Simulation summary

formula  case  method  remark  energy of the transition state less that on the clean surface, both relative to the gas [eV]
bromine transfer to the surface (MoBr₄* → MoBr₃* + Br*) on tetragonal MoSi₂(112) with Si termination and an initial Si adatom density of 16.9 nm⁻²  periodic surface cell of 1.24 square nanometres  RPBE//rev-vdW-DF2  the layer has a lower arrangement that the search missed; the saddle has no imaginary mode on a rigid slab; the surface itself rearranges; counts from the reactant's rearranged layer; the clean surface's value is doubtful  0.31
the reaction Ru(cymene)(tmm)* → Ru(cyclo[C(CH(CH3)2)CHCHC(CH2)CHCH])(tmm)* + H* on Ru(0001) precovered with 7.5 NH per nm²  1.59 nm² cell, cymene: p-cymene, tmm: trimethylenemethane  r²SCAN+rVV10//rev-vdW-DF2  the same calculation in rev-vdW-DF2 missed its lab check on clean surfaces' barriers; the layer has a lower arrangement that the search missed; it binds differently on the clean surface  1.19
decomposition of SiH₃CH₃* to CH₃* + SiH₃* on PF₃-covered Co/Si-terminated CoSi(100) at 4.3 PF₃/nm²  periodic surface cell of 1.17 square nanometres  optB88-vdW//rev-vdW-DF2  the same calculation in rev-vdW-DF2 missed its lab check on clean surfaces' barriers; the clean surface's value is doubtful  0.59
SiHCl₃(ads) → SiCl₃(ads) + H(ads) over EtCp-precovered (1.9 per nm²) Ni/Si-terminated NiSi(111)  periodic surface cell of 1.54 square nanometres  rev-vdW-DF2  this method missed its lab check on clean surfaces' barriers; the saddle is mainly another motion than the bond's breaking; the clean surface's cell may differ in width  -0.12